Simulation summary

With HSE06, we obtain for Pt4 Sn1 U1 (space group F4̄3m, no. 216) an E_f of -0.7 eV per atom.